First-principles data

La2IrPd (Amm2), (0 1 0) surface plane, 7.9 Å thick film / optB88-vdW / vacuum work function: 2.27 eV